According to r²SCAN, a barium-on-tantalum substitution in β-ditantalum nitride (1/18 substitution) has a N(E) within ~0.4 eV of EF of 0.340 states/eV per atom.
At the revTPSS level, Ba2Sr2Au2O (space group I4/mmm) shows a N(E) within ~0.4 eV of EF of 0.638 states/eV per atom.
According to HISS, IrPtSn4 (space group P4/mmm) (remark: doubtful) has a N(E) within ~0.4 eV of EF of 0.230 states/eV per atom.
At the GGA-PBEsol level, the neutral potassium self-interstitial in KLiHgF6 (space group P312) (periodic cell with 27 atoms) (remark: doubtful: the average over energy may be far from the value at the Fermi level itself, and can even change the other way) shows a N(E) within ~0.4 eV of EF of 0.581 states/eV per atom.
According to WC, a neutral titanium antisite on the tantalum site (site 2 of 3) in Ta2TiC3 (space group Pmmm) (periodic cell with 48 atoms) has a N(E) within ~0.4 eV of EF of 0.309 states/eV per atom.
According to HSE, a germanium-on-indium substitution (6-fold site) in In2BiSe4 (space group Imma) (1/8 substitution) has a N(E) within ~0.4 eV of EF of 0.175 states/eV per atom.
According to PBEsol+SOC, substitutional antimony in face-centered cubic cobalt (1/27 substitution) has a N(E) within ~0.4 eV of EF of 1.162 states/eV per atom, a total magnetization of the cell of 40.79 μB, a largest local magnetic moment (spin contribution) of 1.676 μB and a maximum magnitude of the site-projected orbital moment of 0.078 μB.
According to r2SCAN+SOC, SrAuIn (space group Pnma) has a N(E) within ~0.4 eV of EF of 0.462 states/eV per atom.
According to HSE, MnP-type PdSi (space group Pnma) has a N(E) within ~0.4 eV of EF of 0.226 states/eV per atom.
At the r2SCAN+D3(BJ) level, AuAg2In (space group I-4m2) shows a N(E) within ~0.4 eV of EF of 0.288 states/eV per atom.
At the WC level, V substituting for Ti in L12 TiAl3 (space group Pm-3m) (1 in 8) shows a N(E) within ~0.4 eV of EF of 0.601 states/eV per atom.
According to r2SCAN+SOC, a phosphorus-on-germanium substitution in Si7C5Ge2 (space group Imm2) (1/4 substitution) has a N(E) within ~0.4 eV of EF of 0.091 states/eV per atom.
At the GGA-PBEsol level, a neutral vacant selenium site (site 1 of 4) in a sheet of Hf3TaSe8 (periodic cell with 36 atoms) shows a N(E) within ~0.4 eV of EF of 0.290 states/eV per atom.
According to GGA-PBEsol, a neutral Pd interstitial in Pd2O3 (space group Cmmm) (30-atom cell) (remark: doubtful: the cells may differ in a second way, such as a distortion that only some of them made, so their differences needn't come from the stated change) has a N(E) within ~0.4 eV of EF of 0.396 states/eV per atom.
At the BEEF-vdW level, Ba2Ag3In6 (space group P31m) shows a N(E) within ~0.4 eV of EF of 0.521 states/eV per atom.
According to DFT-LDA, an yttrium-on-scandium substitution (6-fold site) in Sc4ZnN3 (space group P63/mmc) (12.5% Y doping) has a N(E) within ~0.4 eV of EF of 0.434 states/eV per atom.
According to r²SCAN, a neutral copper antisite on the zinc site (4-fold site) in Ca2Cu4Zn3Al (space group P-4m2) (periodic cell with 30 atoms) has a N(E) within ~0.4 eV of EF of 0.423 states/eV per atom.
At the rev-vdW-DF2 level, Ta3Ga2N (space group P4132) (remark: doubtful: the average over energy may be far from the value at the Fermi level itself, and can even change the other way) shows a N(E) within ~0.4 eV of EF of 0.413 states/eV per atom.
According to GGA-PBEsol, an yttrium-on-praseodymium substitution in PrRu2P2 (space group I4/mmm) (1/5 substitution) has a N(E) within ~0.4 eV of EF of 1.183 states/eV per atom, a spin polarization near the Fermi level of 63.33 %, a total magnetization of the cell of 7.845 μB and a largest local magnetic moment (spin contribution) of 1.927 μB.
At the DFT-LDA level, a neutral vacant gold site in LaAuN (space group P4/nmm) (periodic cell with 24 atoms) shows a N(E) within ~0.4 eV of EF of 0.266 states/eV per atom.
According to GGA-PBEsol, Mo5Sn (space group Cmmm) has a N(E) within ~0.4 eV of EF of 0.845 states/eV per atom.
At the r²SCAN level, GdNi2 (space group Fd-3m) shows a N(E) within ~0.4 eV of EF of 0.625 states/eV per atom, a spin polarization near the Fermi level of 21.63 % and a largest local magnetic moment (spin contribution) of 7.217 μB.
According to rev-vdW-DF2, a neutral Pd vacancy (site 2 of 3) in Ca4RhPd3 (space group P4/mmm) (32-atom cell) has a N(E) within ~0.4 eV of EF of 0.405 states/eV per atom.
According to r2SCAN+rVV10, an aluminum-on-magnesium substitution (11-fold site) in Mg4Ag2Cu (space group R-3m) (1/16 substitution) has a N(E) within ~0.4 eV of EF of 0.299 states/eV per atom.
According to HSE12, a neutral vacant calcium site in CaPt2ZnSi (space group P4/nmm) (periodic cell with 30 atoms) has a N(E) within ~0.4 eV of EF of 0.342 states/eV per atom.
According to r²SCAN, an aluminum-on-tin substitution (6-fold site) in CuCo2Sn2 (space group Pmma) (12.5% Al doping) has a N(E) within ~0.4 eV of EF of 0.578 states/eV per atom, a spin polarization near the Fermi level of -21.04 %, a total magnetization of the cell of 4.586 μB and a largest local magnetic moment (spin contribution) of 0.992 μB.
At the HSEsol level, an indium-on-germanium substitution (5-fold site) in LaCoGe3 (space group I4mm) (1/15 substitution) shows a N(E) within ~0.4 eV of EF of 0.272 states/eV per atom.
According to HSE12s, a neutral vacant scandium site (13-fold site) in MgSc3Au2 (space group P4/mmm) (periodic cell with 54 atoms) has a N(E) within ~0.4 eV of EF of 0.554 states/eV per atom.
According to GGA-PBEsol, a neutral antimony antisite on the indium site (4-fold site) in AgIn4SbSe8 (space group R3m) (periodic cell with 28 atoms) has a N(E) within ~0.4 eV of EF of 0.099 states/eV per atom.
According to HSE, the neutral silicon self-interstitial in CaIrPtSi2 (space group P4/nmm) (periodic cell with 30 atoms) has a N(E) within ~0.4 eV of EF of 0.233 states/eV per atom.
According to GGA-PBEsol, a neutral P-on-Ru antisite in TaRuP (space group Pnma) (24-atom cell) has a N(E) within ~0.4 eV of EF of 0.464 states/eV per atom.
At the GAM level, Ca2Ru3O10 (space group C2/m) shows a N(E) within ~0.4 eV of EF of 0.647 states/eV per atom.